Computed values

formula & space group & case & theory & net Bader charge on O in the ground state [e] & O Bader charge variation ΔQ with respect to the perfect lattice [e] \\
\hline
HfZrO$_4$ (HZO) & Pc & substitutional N impurity at the O site adjacent to a substitutional Mg impurity at the Hf site (NO–MgHf), polar orthorhombic phase, Hf and Zr in alternate (001) planes, charge -1, on the O site with 2 Hf at 2.04 to 2.14 Å and 1 Zr at 2.17 Å, atom: O with 1 N at 1.52 Å, 1 Mg at 1.97 Å and 1 Zr at 2.12 Å, 1.5 Å from the defect & DFT-r2SCAN & -0.95 & 0.37 \\